DFT results

Crystal & Space group & Case & Functional & Remark & Isotropic ¹⁷⁷Hf hyperfine coupling a [MHz] & Axial ¹⁷⁷Hf hyperfine coupling b (A∥ = a + 2b) [MHz] \\
\hline
HfZrO₄ & Pc & F_O–Sr_Hf complex, polar orthorhombic phase, Hf and Zr in alternate (001) planes, charge 0, spin 1/2, on the O site with 2 Hf and 1 Zr at a mean 2.11 Å, about C1 symmetry, nucleus: Hf with 7 O at 2.09 to 2.19 Å, 2.12 Å from the atom with the most spin & DD-PBE0 on HSE06 geometries & this charge is never the stable one; the defect's images may have set the spin's place; the isotropic part lacks core polarization & -14.2 & -0.43 \\